DFT results

BLYP predicts that a (110) film of RhPdZnGa (~8 Å thick) (remark: doubtful) has a density of states N(E) averaged over approximately EF ± 0.2 eV of 0.383 states/eV per atom.
PBEsol gives a (10-10) film of Fe₆Co₅Ni (film thickness ~10 Å, {211}-oriented with respect to the parent cubic axes, Ru in place of the outermost Fe) (remark: doubtful: the cells may differ in a second way, such as a distortion that only some of them made, so their differences needn't come from the stated change) a density of states N(E) averaged over approximately EF ± 0.2 eV of 0.986 states/eV per atom and a spin polarization ratio near the Fermi energy of -14.36 %.
HSE06 gives an IrIn(010) slab in #12 (8.9 Å thick layer) a density of states N(E) averaged over approximately EF ± 0.2 eV of 0.508 states/eV per atom.
optB86b-vdW predicts that ZrNbN in #129 has a density of states N(E) averaged over approximately EF ± 0.2 eV of 0.482 states/eV per atom.
PBEsol predicts that a La₅Ir₂Zn₅(100) slab in #12 (17.2 Å thick layer) has a density of states N(E) averaged over approximately EF ± 0.2 eV of 0.873 states/eV per atom.
r²SCAN predicts that LaRhNiSi₂ in #129 has a density of states N(E) averaged over approximately EF ± 0.2 eV of 0.352 states/eV per atom.
TASK predicts that the (110) surface of Ir8In in I4/mmm (11.6 Å film) has a density of states N(E) averaged over approximately EF ± 0.2 eV of 1.088 states/eV per atom.
PBEsol predicts that RhPt₂Ge₄ in #12 has a density of states N(E) averaged over approximately EF ± 0.2 eV of 0.250 states/eV per atom.
r2SCAN+SOC gives TaW₂MoN₄ in #187 a density of states N(E) averaged over approximately EF ± 0.2 eV of 0.322 states/eV per atom.
PBEsol predicts that the (100) surface of IrCoNi2Al4 in I4mm (4.0 Å film) has a density of states N(E) averaged over approximately EF ± 0.2 eV of 0.747 states/eV per atom.
rev-vdW-DF2 predicts that a sheet of NbW3S7Se in Cm (1 layer) has a density of states N(E) averaged over approximately EF ± 0.2 eV of 0.319 states/eV per atom.
r²SCAN gives the (100) surface of WCoPt2 in I4/mmm (3.8 Å film) a density of states N(E) averaged over approximately EF ± 0.2 eV of 0.589 states/eV per atom, a spin polarization ratio near the Fermi energy of -9.20 % and a highest spin moment of any atom of 1.996 Bohr magnetons.
HISS+SOC gives the (11-20) surface of LaIrAl2 in R3m (6.5 Å film) a density of states N(E) averaged over approximately EF ± 0.2 eV of 0.537 states/eV per atom.
PBEsol gives a Ca₄Ag₂ZnGa(11-20) slab in #166 (12.8 Å thick layer) a density of states N(E) averaged over approximately EF ± 0.2 eV of 0.707 states/eV per atom.
vdW-DF-C09 gives a (11-20) film of KZrTe₂ (~8 Å thick, indexed on the ordered crystal's axes, outermost K replaced by Na) a density of states N(E) averaged over approximately EF ± 0.2 eV of 0.589 states/eV per atom.
HISS gives a LuPb₂(100) slab in #139 (9.6 Å thick layer) a density of states N(E) averaged over approximately EF ± 0.2 eV of 0.682 states/eV per atom.
PBEsol gives a (110) film of Sc₂HfGa (~9 Å thick, indexed on the ordered crystal's axes, outermost Ga replaced by In) a density of states N(E) averaged over approximately EF ± 0.2 eV of 1.357 states/eV per atom.
HSE06 gives Zr₆CO₂ in #162 a density of states N(E) averaged over approximately EF ± 0.2 eV of 0.586 states/eV per atom.
PBEsol predicts that a Zr₅Zn(110) slab in #123 (8.9 Å thick layer) has a density of states N(E) averaged over approximately EF ± 0.2 eV of 1.459 states/eV per atom.
HSE12 predicts that a La₃In₂Ga₂(010) slab in #12 (4.1 Å thick layer) has a density of states N(E) averaged over approximately EF ± 0.2 eV of 0.822 states/eV per atom.
r²SCAN gives the (110) surface of Li2CdGe in Fm-3m (6.7 Å film) a density of states N(E) averaged over approximately EF ± 0.2 eV of 0.388 states/eV per atom.
BEEF-vdW predicts that a Ca₃Ag₂Ge₄(010) slab in #12 (4.4 Å thick layer) has a density of states N(E) averaged over approximately EF ± 0.2 eV of 0.583 states/eV per atom.
HSE06 gives the (010) surface of Zr6C5O in C2/m (9.9 Å film) a density of states N(E) averaged over approximately EF ± 0.2 eV of 0.295 states/eV per atom.
r2SCAN+SOC gives a SrZn₂Al₅(010) slab in #71 (18.3 Å thick layer) a density of states N(E) averaged over approximately EF ± 0.2 eV of 0.332 states/eV per atom.
r²SCAN gives the (001) surface of VB in Pnma (8.5 Å film) a density of states N(E) averaged over approximately EF ± 0.2 eV of 0.552 states/eV per atom.
N12 gives LaAu₂Ag₂ in #139 a density of states N(E) averaged over approximately EF ± 0.2 eV of 0.449 states/eV per atom.
PBEsol predicts that SrAuBi in #216 has a density of states N(E) averaged over approximately EF ± 0.2 eV of 0.122 states/eV per atom.
r²SCAN predicts that a WMo₂Ge₆(010) slab in #71 (12.3 Å thick layer) has a density of states N(E) averaged over approximately EF ± 0.2 eV of 0.535 states/eV per atom.
HSE06 gives a Ta₄AuC₂As(11-20) slab in #187 (8.1 Å thick layer) a density of states N(E) averaged over approximately EF ± 0.2 eV of 0.403 states/eV per atom.
optB88-vdW gives an Y₂CuGa(110) slab in #225 (4.9 Å thick layer) a density of states N(E) averaged over approximately EF ± 0.2 eV of 0.971 states/eV per atom.
HSE06 gives the (110) surface of Sc5ZrAu4 in P4/mmm (9.3 Å film) a density of states N(E) averaged over approximately EF ± 0.2 eV of 0.670 states/eV per atom.
HSEsol predicts that a SrCuGe(110) slab in #109 (7.6 Å thick layer) has a density of states N(E) averaged over approximately EF ± 0.2 eV of 0.522 states/eV per atom.